First-principles data

[DFT (r2SCAN)] MgCoRuSi (space group F-43m): rigidity modulus = 103 GPa, E-modulus = 257 GPa, negative ratio of transverse to axial strain = 0.25, mass per unit volume = 7.15 g/cm³, bulk modulus (K) = 171 GPa, elastic anisotropy index Aᵁ = 0.01
[DFT (r2SCAN)] LaCuAuSi2 (space group I-4m2): 5d-projected local density of states at the Fermi level per eV per lanthanum atom = 0.37, 4f-projected local density of states at the Fermi level per eV per lanthanum atom = 0.080, 3d-projected local density of states at the Fermi level per eV per copper atom = 0.10, 5d-projected local density of states at the Fermi level per eV per gold atom = 0.077, 3p-projected local density of states at the Fermi level per eV per silicon atom = 0.25
[DFT (r2SCAN)] Ba3Cu2Ga3 (space group C2/m): worst-axis ρ0λ = 37.5 ×10⁻¹⁶ Ω m²
[DFT (r2SCAN)] Ba3Sr3Au4 (space group Amm2): real permittivity ε′ at 633 nm = -7.9, imaginary permittivity ε″ at 633 nm = 9.9